First-principles data

formula; system; theory; remark; thermochemical threshold E_th(0 K) [eV]
dissociative electron capture by Sb(OH)₂ in the gas phase giving Sb(OH) + OH⁻; -; CCSD(T)//ωB97X-D3(BJ); not checked against measurements; 1.62
the gas-phase dissociative electron attachment e⁻ + SiF2I → SiF2 + I⁻; -; ωB97M-V//ωB97X-D3(BJ); not checked against measurements; -2.01
dissociative electron attachment to gas-phase MoFCl₅ yielding F⁻ and MoCl₅; -; B2GP-PLYP-D3(BJ)//ωB97X-D3(BJ); not checked against measurements; -0.36
gas-phase dissociative electron attachment e⁻ + InMe(NEtMe) → InMe + NEtMe⁻; -; B2GP-PLYP-D3(BJ)//ωB97X-D3(BJ); not checked against measurements; 0.50
dissociative electron attachment to gas-phase SiH₂(SH) yielding H⁻ and SiH(SH); -; B2GP-PLYP-D3(BJ)//ωB97X-D3(BJ); not checked against measurements; 1.76
gas-phase dissociative electron attachment e⁻ + TiEtCl → TiEt⁻ + Cl; -; PBE0-D3(BJ)//ωB97X-D3(BJ); not checked against measurements; 4.39
reaction PbOCl₂(g) + e⁻ → PbCl₂⁺(g) + O(g) + 2e⁻; -; r2SCAN-D4//ωB97X-D3(BJ); not checked against measurements; 10.90
gas-phase dissociative electron attachment e⁻ + In(C5Me5)Me → In(C5Me5) + CH3⁻; -; PBE0-D3(BJ)//ωB97X-D3(BJ); not checked against measurements; 0.41
the gas-phase dissociative ionization e⁻ + Mo(CO)5(CNMe) → Mo(CO)5 + CNMe⁺ + 2 e⁻; CNMe: methyl isocyanide; PBE0-D3(BJ)//ωB97X-D3(BJ); not checked against measurements; 13.11
gas-phase dissociative ionization e⁻ + RhCp(CO)(NCMe) → RhCp(CO) + MeCN⁺ + 2 e⁻; NCMe: acetonitrile; ωB97M-V//ωB97X-D3(BJ); "not checked against measurements; a ground state's spin is unsure"; 13.12
the gas-phase ion-pair formation e⁻ + TaH2F2 → TaH2F⁺ + F⁻ + e⁻; -; B2GP-PLYP-D3(BJ)//ωB97X-D3(BJ); not checked against measurements; 11.20
gas-phase ion-pair formation e⁻ + Mo(iPrCp)H2 → MoH2⁺ (rearranged) + iPrCp⁻ + e⁻; -; PBE0-D3(BJ)//ωB97X-D3(BJ); not checked against measurements; 8.83